P21/c monoclinic ZrO2 with 12.5% La and 6.25% Si cation-site substitution and 3.12% compensating O-site vacancies, stress-free, Zr26La4Si2O62 SQS supercell, one configuration | r2SCAN+rVV10 (remark: not checked against measurements; the polar phase is strongly distorted) | energy relative to the polar Pca21 phase 19.8 meV per formula unit
inward diffusion of B at the ferromagnetic Co(0001) surface, 2.1 × 10¹⁴ B atoms/cm², migration from the most favorable site no deeper than 2.15 Å to the most favorable one 2.15–4.3 Å deep | r2SCAN+rVV10 + harmonic transition-state theory on rescaled rev-vdW-DF2 geometries and vibrations (remark: not checked against measurements; a lower route may have been missed) | log10 of the rate constant in s⁻¹ (200 °C) -8.7 | log10 of the rate constant in s⁻¹ (300 °C) -4.9 | log10 of the rate constant in s⁻¹ (400 °C) -2.3
AlNi in Pm-3m, In on the Al site | PBEsol on r2SCAN geometries (remark: not checked against measurements) | solution energy (against bulk In and bulk Al) 1.50 eV
decomposition of adsorbed AlH2(hfac) to adsorbed AlH2 and adsorbed hfac on Rh(111), hfac: hexafluoroacetylacetonate | harmonic transition-state theory on r2SCAN+rVV10//rev-vdW-DF2 (remark: the same calculation in rev-vdW-DF2 missed its lab check on barriers; only an estimate, as no saddle converged; the slab's lower magnetic state isn't used) | log10 of the forward rate constant in s⁻¹ (200 °C) -0.4 | log10 of the forward rate constant in s⁻¹ (300 °C) 2.0 | log10 of the forward rate constant in s⁻¹ (400 °C) 3.6 | log10 of the reaction probability per collision from the gas (300 °C) 0.0
gas-phase dissociative electron attachment e⁻ + Zn(CH2tBu)Cl → ZnCl + CH2tBu⁻ | B2GP-PLYP-D3(BJ)//ωB97X-D3(BJ) (remark: not checked against measurements) | thermochemical threshold energy at 0 K 3.04 eV
substitutional aluminum impurity on a host site 2.3 Å below the stepped (10-15) face of ruthenium | rev-vdW-DF2 (remark: this method missed its lab check on pure metals) | substitution energy (Al taken from solid Al, Ru returned to solid Ru) -1.02 eV | segregation energy (from the like site 3.9 Å deep, negative if this site is favored) -0.31 eV
near-interface trivalent germanium (two Ge back bonds, one O back bond), SiO2 on Ge(001), 0.6 Å into the Ge from interface 1, total charge +1, reaction: Ge-H + H on an anion → bare Ge + H2 | HISS (remark: one path at one site in one model; not checked against measurements) | energy of the initial state relative to the neutral dangling bond alone, H2 in the gas and a hole at the valence edge of Ge -1.34 eV
dissociation of adsorbed CH4 into adsorbed CH3 and H on C-precovered Mo(321) (5.4 C atoms per nm²), in-plane cell area 1.11 nm² | rev-vdW-DF2 (remark: this method missed its lab check on clean surfaces' barriers; the layer has a lower arrangement that the search missed; the surface itself rearranges; counts from the reactant's rearranged layer; it binds differently on the clean surface) | energy of the transition state less that on the clean surface, both relative to the gas -0.31 eV
a-WO3 with 4.1 OH/nm² (W native oxide model), reaction O-H* + HfCl4 → O-HfCl3* + HCl at a full inhibitor layer of bis(dimethylamino)dimethylsilane (bound by SiMe2(NMe2)2 + 2 H* → SiC4H13N* + C2H7N; 2.0 per nm²), less one molecule per cell,, 1.46 nm² surface unit cell, gas-phase pressure of 10 Pa | transition-state theory on rev-vdW-DF2//r2SCAN+rVV10 (remark: not checked against measurements; an unconfirmed saddle; one patch of a glass that a learned potential made; with estimated vibrations) | Arrhenius activation energy of the reaction from the adsorbed state (250 °C) 0.56 eV | log10 of the rate constant of the reaction from the adsorbed state in s⁻¹ (250 °C) 7.7 | log10 of the reverse rate constant in s⁻¹ (250 °C) 6.2 | log10 of the reaction probability per collision (250 °C) 0.0
the midpoint of the slip by 1/6[11-2] on (111) in a random fcc Ag0.917Mg0.083 alloy, without segregation | DFT (r2SCAN) (remark: not checked against measurements) | generalized stacking fault energy 98.2 mJ/m²
amorphous mixed oxide of indium, gallium and zinc in the atomic proportions 1:3:6, Ga atom (neighbours O at 1.83, 1.85 and 1.86 Å; nearest metal Zn at 2.88 Å; 1.85 Å from the defect) with the most spin in its sphere at an O vacancy (charge +1; the missing O was bonded to 1 In, 1 Ga and 2 Zn; nearest metals Ga at 1.9 Å, Zn at 2.0 Å, Zn at 2.3 Å, In at 2.8 Å and Ga at 3.5 Å) | HSE06 on r2SCAN geometries (remark: a learned potential made the glass; this form is never the stable one in HSE06) | net s spin on the atom (in its PAW sphere) 0.054 electrons | net p spin on the atom (in its PAW sphere) 0.078 electrons | net d spin on the atom (in its PAW sphere) 0.015 electrons
low-density amorphous InGaZnO4 (4.75 g/cm³), Ga atom (bonded to 4 O; 3.33 Å from the defect) at interstitial H (charge -1; as a hydroxyl; nearest metals Ga at 2.4 Å, Zn at 2.7 Å, In at 2.7 Å, In at 2.9 Å and Ga at 2.9 Å) | HSE06 on r2SCAN geometries (remark: such values missed their lab check; a learned potential made the glass; it may ionize in a larger cell; metals trap two of the electrons, and in HSE06 such forms are almost never as stable as charge +1) | quadrupole coupling C_Q of ⁷¹Ga -16.6 MHz
gas-phase dissociative electron attachment e⁻ + NEtMe2 → CH2NMe2 + CH3⁻, parent molecule: ethyldimethylamine | CCSD(T)//ωB97X-D3(BJ) (remark: not checked against measurements) | thermochemical threshold energy at 0 K 3.37 eV
gaseous InMeF2, name: difluoro(methyl)indium | ωB97M-V without VV10//ωB97X-D3(BJ) | dipole moment 4.61 D
dissociative electron capture by gaseous IrF(CO) to give Ir(CO) + F⁻ | B2GP-PLYP-D3(BJ)//ωB97X-D3(BJ) (remark: not checked against measurements) | thermochemical threshold energy at 0 K 0.67 eV
amorphous In-Ga-Zn oxide (In:Ga:Zn = 3:1:1), O atom (bonded to 2 In and 2 Zn; 3.41 Å from the defect) at an O vacancy (charge 0; the missing O was bonded to 3 In and 1 Ga; nearest metals In at 1.7 Å, Ga at 1.7 Å, In at 2.6 Å, In at 2.8 Å and In at 3.5 Å) | DFT (r2SCAN) (remark: not checked against measurements; a learned potential made the glass; with the core hole its sign may differ) | initial-state O 1s binding-energy shift (relative to its element's mean in the defect-free film) 0.07 eV | initial-state O 1s binding-energy shift (relative to the same atom without the defect) -0.07 eV
Si(100)-p(2×2) (bare surface, buckled dimers), reaction SiCl4 → SiCl3* + Cl*, A = 1.18 nm² per cell | r2SCAN+rVV10 (remark: not checked against measurements; the path was followed in a higher electronic state) | reaction energy (from the separated reactants to the adsorbed products) -2.43 eV
amorphous In-Zn mixed oxide with a molar In-to-Zn ratio of 1:3, mean spectrum of 8 random O atoms, pristine, quenched model 4, 1 eV broadening, energies calibrated against the measured ZnO peak | r2SCAN with half a core hole (remark: such values missed their lab check; a learned potential made the glass) | onset of the O K-edge absorption (where the cross-section reaches 0.25 Mb) 531.75 eV | centroid of the O K-edge absorption (over 528 to 548 eV) 538.65 eV | peak energy of the O K-edge absorption (the only peak) 534.7 eV
gas-phase dissociative ionization e⁻ + B(OEt) → B⁺ + OEt + 2 e⁻ | r2SCAN-D4//ωB97X-D3(BJ) (remark: not checked against measurements; a structure keeps a stray imaginary mode) | thermochemical threshold energy at 0 K 14.79 eV
gaseous Ge(OH)3 | PBE0-D3(BJ) | dipole moment 1.75 D | HOMO energy -6.62 eV | calculated HOMO-LUMO gap 3.34 eV | zero-point energy 104.8 kJ/mol | standard entropy at 298 K 341 J/(mol K) | harmonic wavenumber of the strongest infrared band 689 cm-1
HfO2 with the monoclinic P21/c structure and 6.25% cationic substitution by Ce, -3% biaxial strain relative to the polar phase's (001) plane, lowest-energy orientation for this phase, one Hf30Ce2O64 SQS cell | r2SCAN+rVV10 | monoclinic angle 97.5 degrees | volume per cation site 33.43 Å³ | mean in-plane stress (positive if tensile) -14.7 GPa
bare, unpassivated (001) surface of the C54 polymorph of TiSi2, surface Ti atom (bonded to 7 Si, and to N of the adsorbate; 0.1 Å below the adsorbate-free surface's top heavy atom) beside intact adsorbed N2, adsorbate coverage of 0.64 per nm² | RPBE ΔSCF on r2SCAN+rVV10 geometries (remark: its lab check passed, but had no case like this; the thin slab distorts; the surface is metastable, as it has a lower form; a bond of the surface opens) | core-level Ti 2p3/2 binding-energy shift (relative to the substrate's own line) 0.35 eV
gaseous W(PF3), name: (trifluorophosphine)tungsten | binary-encounter-Bethe (BEB) theory on Hartree-Fock orbitals with an ωB97M-V threshold (remark: not checked against measurements; its ionization threshold is unsure; Hartree-Fock's electronic state may differ from DFT's; a ground state's spin is unsure) | electron-impact ionization rate coefficient (Maxwellian electrons, kT = 2 eV) 8.4e-16 m³/s | electron-impact ionization rate coefficient (Maxwellian electrons, kT = 3 eV) 4.5e-15 m³/s | electron-impact ionization rate coefficient (Maxwellian electrons, kT = 5 eV) 2.1e-14 m³/s | electron-impact ionization rate coefficient (Maxwellian electrons, kT = 10 eV) 8.7e-14 m³/s
rutile TiO2 with 1 Ti replaced by Sc and 1 interstitial hydrogen in a supercell of 16 formula units, most stable configuration found, cell and ions fully relaxed, P1 symmetry, ideal rutile axes (a ≤ b) | DFT (LDA) (remark: not checked against measurements; the rutile cell can't hold a distortion that may lower it) | lattice constant a 4.519 Å | lattice constant b 4.618 Å | lattice constant c 2.938 Å | volume per formula unit 30.65 Å³ | largest deviation of a cell angle from 90° 0.6 degrees
gas-phase ion-pair formation e⁻ + SnCl3(OEt) → SnCl3⁻ + OEt⁺ (rearranged) + e⁻ | B2GP-PLYP-D3(BJ)//ωB97X-D3(BJ) (remark: not checked against measurements) | thermochemical threshold energy at 0 K 5.27 eV
O vacancy in an m-HfO2(010) stack contacted on both sides by TiN(001) electrodes, in m-HfO2, 9.9 Å from the outermost atomic plane of the electrode at interface 2, coordinated by 3 Hf, 9.4×10¹³ cm⁻² | DFT (r2SCAN) (remark: one site in one model) | charge state at the electrode's Fermi level 0.00 e | number of Bader electrons that the electrode gains from the defect 0.01 | shortest distance across the vacancy, Hf-Hf 3.28 Å
abstraction B(CH3)3(g) + H(g) → B(CH2)(CH3)2(g) + H2(g) | PBE0-D3(BJ)//ωB97X-D3(BJ) | reaction enthalpy at 298 K -25.6 kJ/mol
WO2 on Si-terminated tetragonal WSi2(112) | detailed balance with unit sticking on r2SCAN+rVV10//rev-vdW-DF2 (remark: the same calculation in rev-vdW-DF2 missed its lab check on binding energies; the surface itself rearranges) | log10 of the desorption rate constant in s⁻¹ (200 °C) -50.0 | log10 of the desorption rate constant in s⁻¹ (300 °C) -38.1 | log10 of the desorption rate constant in s⁻¹ (400 °C) -29.8
gaseous Al(acac)2⁻, singlet, anion of: bis(acetylacetonato)aluminium | ωB97X-D3(BJ) (remark: a ground state's spin is unsure) | zero-point energy 6.093 eV
otherwise H-covered Ge(110), band of the bend of GeH bonded to three Ge (2 modes per cell) at the reacting site before the step PH3(g) → PH2* + H* (at two bonded surface atoms (bare Ge and bare Ge)), 1.4 nm² cell | r2SCAN+rVV10 (remark: not checked against measurements; this method's intensities are noisy on Si and Ge, and weak ones by twofold or more) | infrared intensity (per cell, field normal to the surface) 0.6 km/mol
clean NiSi(010) surface (indexed in Pnma with b as the shortest axis), surface Si atom (bonded to 4 Ni, and to C of the adsorbate; 0.1 Å above the adsorbate-free surface's top heavy atom) beside intact adsorbed CF, adsorbate coverage of 0.89 per nm² | r2SCAN ΔSCF on r2SCAN+rVV10 geometries (remark: its lab check passed, but had no case like this; the thin slab distorts; the surface is metastable, as it has a lower form; a bond of the surface opens) | core-level Si 2p3/2 binding energy (from the Fermi level, calibrated to one measured line) 99.17 eV | core-level Si 2p3/2 binding-energy shift (relative to the substrate's own line) -0.40 eV | initial-state part of the Si 2p3/2 shift (relative to the substrate's own line) -0.34 eV | final-state (screening) part of the Si 2p3/2 shift (relative to the substrate's own line) -0.06 eV
TiAl in P4/mmm, coherent twin boundary on (111), under 2% tensile biaxial strain in the plane | LDA on r2SCAN geometries (remark: not checked against measurements) | fault energy 54.4 mJ/m²